Computed values

alpha-quartz SiO2 (space group P3_221, trigonal), H_i-V_Si pair, net magnetization 1 μB (q = -2), 0 μB (q = -3), metastable geometry for q = -3 | DD-r2SCAN (remark: one charge is never the lowest (negative U); an unsure charge correction) | offset ΔQ of the potential energy curve minima for charge states -2 and -3 13.61 amu^½ Å | largest atomic displacement between the -2 and -3 charge states 1.22 Å
4H-SiC (space group P6_3mc, hexagonal), Cl_C-B_Si pair, 4H polytype, charge -1, spin 1/2, on the hexagonal site of C and the quasi-cubic site of Si, about C1 symmetry, nucleus: Si with 4 C at 1.88 to 1.90 Å, 2.67 Å from the atom with the most spin | r2SCAN on HSE06 geometries | spin density integrated over the atom's Voronoi cell 0.059 electrons